DFT results

formula, symmetry, system, theory, result
InMnVF6, P312, "(11-20) surface, 11.0 Å film", r2SCAN, average distance from each atom to its closest neighbor 1.994 Å; extent of the slab's atomic coordinates along the surface normal 10.08 Å; min. internuclear distance 1.834 Å
(010)-oriented Au₃GaSn surface, "P2₁/m, #11", 4.2 Å thick, r2SCAN, average distance from each atom to its closest neighbor 2.689 Å; extent of the slab's atomic coordinates along the surface normal 3.195 Å; min. internuclear distance 2.633 Å
NiAu₂Zn₂, -, "(001) surface slab, ca. 11 Å thick, in the ordered crystal's own setting, outermost Zn sites occupied by Li", PBEsol, average distance from each atom to its closest neighbor 2.561 Å; thickness d from the bottommost to the topmost atom 9.196 Å; nearest-neighbour distance from a substitution site to the rest of the slab 2.598 Å
(100)-oriented EuGa₄ surface, "I4/mmm, #139", 8.6 Å thick, PBEsol, average distance from each atom to its closest neighbor 2.699 Å; extent of the slab's atomic coordinates along the surface normal 6.942 Å; min. internuclear distance 2.503 Å
(100)-oriented Ti₂VO₄ surface, "Fdd2, #43", 9.5 Å thick, PBEsol, average distance from each atom to its closest neighbor 1.945 Å; extent of the slab's atomic coordinates along the surface normal 8.531 Å; min. internuclear distance 1.853 Å
Ni2Cu, C2/c, "(001) surface, 8.1 Å film", r2SCAN, average distance from each atom to its closest neighbor 2.425 Å; extent of the slab's atomic coordinates along the surface normal 6.193 Å; min. internuclear distance 2.396 Å
Ni₄S, -, "(001) surface slab, t ≈ 10 Å, outermost Ni atoms replaced with Mn", PBEsol, average distance from each atom to its closest neighbor 2.161 Å; thickness d from the bottommost to the topmost atom 9.110 Å; nearest-neighbour distance from a substitution site to the rest of the slab 2.184 Å
(101)-oriented YRuSb₂ surface, "P4/nmm, #129", 11.8 Å thick, r2SCAN, average distance from each atom to its closest neighbor 2.759 Å; extent of the slab's atomic coordinates along the surface normal 11.37 Å; min. internuclear distance 2.531 Å
(110)-oriented Ir₂Ni₅Ga surface, "Fmmm, #69", 4.2 Å thick, PBEsol, average distance from each atom to its closest neighbor 2.502 Å; extent of the slab's atomic coordinates along the surface normal 2.371 Å; min. internuclear distance 2.486 Å
(112̄0)-oriented Ba₂Pd₆CuP surface, "R3̄m, #166", 6.8 Å thick, r2SCAN, average distance from each atom to its closest neighbor 2.501 Å; extent of the slab's atomic coordinates along the surface normal 5.471 Å; min. internuclear distance 2.301 Å
(010)-oriented Ag₂HgSnS₃Te surface, "Cm, #8", 16.3 Å thick, HSE06, average distance from each atom to its closest neighbor 2.488 Å; extent of the slab's atomic coordinates along the surface normal 16.48 Å; min. internuclear distance 2.340 Å
(001)-oriented YScN₂ surface, "I4₁/amd, #141", 11.6 Å thick, HSE06, average distance from each atom to its closest neighbor 2.240 Å; extent of the slab's atomic coordinates along the surface normal 9.434 Å; min. internuclear distance 2.093 Å
SrPtGa, P-6m2, "(11-20) surface, 4.3 Å film", r2SCAN, average distance from each atom to its closest neighbor 2.673 Å; extent of the slab's atomic coordinates along the surface normal 3.180 Å; min. internuclear distance 2.452 Å
(001)-oriented Ca₃N₂ surface, "C2/m, #12", 15.1 Å thick, r2SCAN, average distance from each atom to its closest neighbor 2.324 Å; extent of the slab's atomic coordinates along the surface normal 15.38 Å; min. internuclear distance 2.174 Å
(100)-oriented YRuZn₂ surface, "I4/mmm, #139", 6.0 Å thick, r2SCAN, average distance from each atom to its closest neighbor 2.726 Å; extent of the slab's atomic coordinates along the surface normal 4.597 Å; min. internuclear distance 2.631 Å
(101̄0)-oriented ordered W₀.₆₂₅Mo₀.₃₇₅ surface, "R32, #155", 8.2 Å thick, r2SCAN, average distance from each atom to its closest neighbor 2.562 Å; extent of the slab's atomic coordinates along the surface normal 6.783 Å; min. internuclear distance 2.468 Å